crystal & symmetry & functional & magnetization M [μB per atom] \\
\hline
monoclinic Ru2ScSr3O9 & P21/c, no. 14 & r2SCAN & 0.0 \\